Simulation summary

compound	space group	system	functional	result
Mg2AlTaO6	R3	on the lattice of Mg2ScTaO6	GGA-PBEsol	second-order elastic constant C$_{33}$ 241.9 GPa; second-order elastic constant C$_{44}$ 61.16 GPa; Voigt-Reuss-Hill Poisson ratio ν$_{VRH}$ 0.252; polycrystalline longitudinal elastic wave velocity v$_l$ 6.452 km s⁻¹; isotropic aggregate V$_S$ 3.716 km s⁻¹; θ$_D$^el 553.2 K
orthorhombic Ti$_2$BiSb$_3$	No. 42	biaxially strained by +0.5% in the (001) plane	PET-OMAD-S (machine-learned potential)	average volume per atom 21.8 Å3/atom
hexagonal FeIr$_3$	No. 194	keeping the WIr$_3$ lattice	PBEsol+DMFT	theoretical band gap 0.00 eV
monoclinic C$_6$H$_6$N$_2$OSe$_2$	No. 4	keeping the C$_6$H$_6$N$_2$OS$_2$ lattice	MN12-SX	theoretical band gap 1.94 eV